Calculated properties

freestanding (011)-oriented HfO₂ thin film 5 cation layers thick, cut from the ferroelectric orthorhombic Pca2_1 phase, polar axis c, bare; r2SCAN+rVV10 (remark: not checked against measurements); layer-resolved ECoN, cation layer 1 from the positive (P+) polar surface 5.3; layer-resolved ECoN, cation layer 2 from the positive (P+) polar surface 6.7; layer-resolved ECoN, cation layer 3 from the positive (P+) polar surface 6.4; layer-resolved ECoN, cation layer 4 from the positive (P+) polar surface 6.4; layer-resolved ECoN, cation layer 5 from the positive (P+) polar surface 5.3
zinc-blende InP, V_P, net spin 1 μB at charge 0 and 0 μB at charge -1; HSE06 (remark: one charge is never the lowest (negative U)); acceptor level (0/−1) above Ev 0.95 eV; acceptor level (0/−1) below Ec 0.40 eV
interstitial O in loosely packed, low-density amorphous InGaZnO₄ (5.53 g/cm³), at a site where it rests at charge 0 as a peroxide ion, with O bonded to Ga at 1.91 Å, Zn at 2.02 Å, and O bonded to Zn at 1.90 Å, In at 2.20 Å, Fermi level at the conduction band minimum, against ½O2; r²SCAN (remark: a learned potential made the glass; not checked against measurements, and a related check on crystals missed; one site in one model); energy of formation for charge state 0 0.97 eV; energy of formation for charge state -2 -1.18 eV
diamond cubic Si (Fd-3m), Ge_Si–Nᵢ center, charge +1, Cs symmetry; HSE06 at r2SCAN's lattice; shortest defect bond length d_N-Si from a single-k-point calculation in the 64-site supercell 1.692 Å
Pd adatom on free-standing bicrystalline graphene with a pentagon-heptagon tilt boundary, θ = 21.8°; r2SCAN+rVV10 (remark: not checked against measurements; assumes that the spin changes freely); penetration barrier through the sheet from the landing site 6.76 eV
AlRu (Pm-3m), 0.2 at.% excess Ru; RPBE + dilute-defect thermodynamics (remark: the same calculation in r2SCAN missed its lab check on diffusion in compounds; uses lower magnetic states in which it wasn't relaxed); effective diffusion activation energy at 300 °C, Al-site vacancy mechanism, E_f + Em 4.38 eV; effective diffusion activation energy at 300 °C, Ru-site vacancy mechanism, E_f + Em 3.90 eV; Ea = E_f + Em for diffusion mediated by Al antisite-vacancy pairs at 300 °C, effective value 6.08 eV; Ea = E_f + Em for diffusion mediated by Ru antisite-vacancy pairs at 300 °C, effective value 3.82 eV; effective activation energy for diffusion via the Ru interstitial at 300 °C (formation + migration) 4.56 eV
a-Si₃N₄ surface bearing 4.3 NH₂ groups and 4.3 NH groups per nm², TaCl5 adsorbed, 1.16 nm² cell, gas at 10 Pa; transition-state theory on HSE06-D3(BJ)//r2SCAN+rVV10 (remark: not checked against measurements; includes a surface proton's move; one patch of a glass that a learned potential made; the slab has a lower form); log10 of the equilibrium site occupancy (fraction of sites) by the intact molecule at 250 °C, neglecting reactions 0.0
Si₂Ti (Fddd), phosphorus atoms randomly occupying silicon lattice sites, 11.9 per 100 lattice sites, or 18% of the Si sites; PBEsol; Fermi-level DOS per atom 0.24 states/(eV atom)
nitrogen substituting for oxygen in amorphous indium zinc oxide with In:Zn = 1:2, at an O site originally bonded to Zn at 1.95 Å, Zn at 2.03 Å, In at 2.12 Å, In at 2.51 Å; HISS (remark: a learned potential made the glass; not checked against measurements, and a related check on crystals missed; a single hole may be bound too weakly; one site in one model; includes a lasting rearrangement of the glass); donor level (+1/0) below Ec 1.27 eV; donor level (+1/0) above Ev 1.85 eV
the reaction C2* → 2 C* on Ni/Si-terminated NiSi(111); optB88-vdW//rev-vdW-DF2 (remark: not checked against measurements; the surface itself rearranges); reaction energy with each species adsorbed separately 0.35 eV
α-Ge, I_Ge; HSE06; nearest-neighbour distance dNN of I (neighbour: Ge), charge +2 2.78 Å; I off-site displacement, q = +2 0.07 Å; nearest-neighbour distance dNN of I (neighbour: Ge), charge +1 2.79 Å; I off-site displacement, q = +1 0.08 Å; nearest-neighbour distance dNN of I (neighbour: Ge), charge 0 2.72 Å; I off-site displacement, q = 0 0.93 Å
GaAs (F-43m) with Ge on 1.56% of the As sites (3.4×10²⁰ cm⁻³), periodic array of neutral dopants, at the undoped r2SCAN lattice, no spin-orbit coupling; TASK on r2SCAN geometries (remark: not checked against measurements); scattering potential of the dopant for valence band holes (product of cell volume and r.m.s. matrix element, wave vector change 0.48 Å⁻¹, 0.20 eV from the band edge) 68 eV Å³